DFT results

Q: What does r²SCAN give for Fe8Si4Tm (I4/mmm)?
A: The heat of formation is -0.28 eV atom⁻¹.